{"compound": "hexagonal La2O3", "space_group": "P-3m1", "system": "Zn substitutional on La, +1 charge state, spin-1, near-Cs symmetry", "method": "r²SCAN on HSE06 geometries", "remark": "a lower, rearranged state exists", "total spin population on the La atoms [electrons]": -0.03, "total spin population on the O atoms [electrons]": 2.03, "total spin population on the Zn atoms [electrons]": -0.01}